Ru1 Sc6 Se2 in No. 189, 6 GPa by r²SCAN+rVV10 → density of states within about 0.2 eV of the Fermi energy 0.863 states/eV per atom
Cu1 Mn1 Ni6 in No. 123 by MACE-MPA-0 (machine-learned potential) → elastic stiffness constant C44 119.4 GPa, Voigt-Reuss-Hill Poisson ratio ν_VRH 0.289, polycrystalline longitudinal elastic wave velocity v_l 5.829 km/s, v_t (polycrystal) 3.173 km/s, Debye temperature from elastic wave velocities 469.6 K
Ga1 Mn2 N1 Pd1 in No. 123 by rSCAN (remark: not the ground state; doubtful: it relaxed to a cell whose proportions differ from the given one's by over 8%) → density of states within about 0.2 eV of the Fermi energy 0.526 states/eV per atom, spin polarisation near the Fermi level -4.81 %, maximum site-projected spin moment 3.582 μ_B
anti-ReO3-type trisodium nitride by DFT (LDA) → density of states within about 0.2 eV of the Fermi energy 0.667 states/eV per atom, Fermi-surface average of v_F 1.295 10⁵ m/s, VRH shear modulus G 13.56 GPa, Hill Young's modulus E_H 34.70 GPa, elastic stiffness constant C11 66.48 GPa, elastic stiffness constant C12 6.10 GPa
Ag1 Ba2 O6 Sb1 in No. 87 by HLE17 (remark: doubtful) → m_e* 3.06 mₑ
Sb1 Sc1 Se3 in No. 11, under biaxial strain of +1.6% in the (001) plane by SevenNet-l3i5+D3(BJ) (machine-learned potential) → total energy per atom referenced to zero strain 2.932 meV/atom, mean in-plane stress (negative in compression) 1.121 GPa
Al5 As1 N3 P1 in No. 20 by DFT (r2SCAN) → volume per atom 14.0 Å³ per atom
At1 Ba2 Na1 O6 in No. 225, [001] axis strained uniaxially by -1.2% by PET-MAD-S 1.6 (machine-learned potential) → total energy per atom referenced to zero strain 0.970 meV/atom, uniaxial stress (+ tensile, − compressive) -1.803 GPa